monoclinic NiCu<sub>6</sub> [C2/m, monoclinic] / HSE (remark: doubtful: it includes the strain energy of another functional's geometry) / formation enthalpy: 0.05 eV/atom
rock-salt MgS / vdW-DF-cx (remark: doubtful: it includes the strain energy of another functional's geometry) / formation enthalpy: -1.62 eV/atom; vs observed: formation enthalpy = -346 kJ/mol, or -1.793 eV/atom (298.15 K)
orthorhombic NbPd<sub>2</sub> [Immm, orthorhombic] / DFT-LDA / formation enthalpy: -0.48 eV/atom
monoclinic Mg<sub>2</sub>TiGeO<sub>6</sub> [C2/m, monoclinic] / MACE-MPA-0 (machine-learned potential) / formation enthalpy: -2.55 eV/atom
tetragonal HfTaZr<sub>2</sub>Ge<sub>2</sub> [P4mm, tetragonal] / GGA-PBEsol / formation enthalpy: -0.47 eV/atom
triclinic CuCoCl<sub>3</sub>I [P1, triclinic] / GGA-PBEsol / formation enthalpy: -0.49 eV/atom
VAu6Cu [P4/mmm] / MACE-MPA-0 (machine-learned potential) / formation enthalpy: 0.04 eV/atom
orthorhombic Ta<sub>3</sub>SiC [Cmcm, orthorhombic] / optB88-vdW (remark: doubtful: it includes the strain energy of another functional's geometry) / formation enthalpy: -0.61 eV/atom
trigonal Ca<sub>3</sub>Cu<sub>2</sub>Be<sub>2</sub>P<sub>4</sub> [P-3m1, trigonal] / GGA-PBEsol / formation enthalpy: -0.81 eV/atom
orthorhombic CoCu<sub>3</sub>Al<sub>4</sub> [Cmmm, orthorhombic] / vdW-DF2 (remark: doubtful: it includes the strain energy of another functional's geometry) / formation enthalpy: -0.24 eV/atom
CsScS2 [P63/mmc] / HSE / formation enthalpy: -1.90 eV/atom
tetragonal Ag<sub>2</sub>FeCuP<sub>2</sub>O<sub>8</sub> [P-4, tetragonal] / r²SCAN / formation enthalpy: -1.58 eV/atom
triclinic Cd<sub>4</sub>Se<sub>2</sub>STe [P1, triclinic], ordered P1 structure with 80% unlike-atom pairs / r²SCAN / formation enthalpy: -0.70 eV/atom
K3MgZn2P3O12 [C2] / HSE (remark: doubtful: it includes the strain energy of another functional's geometry) / formation enthalpy: -2.39 eV/atom
monoclinic Tl<sub>4</sub>RuO<sub>4</sub> [C2/m, monoclinic] / rMS-RPBEl (remark: doubtful: it includes the strain energy of another functional's geometry) / formation enthalpy: -0.46 eV/atom
orthorhombic Nb<sub>3</sub>Ga<sub>4</sub> [Immm, orthorhombic] / PET-OMat-S (machine-learned potential) / formation enthalpy: -0.17 eV/atom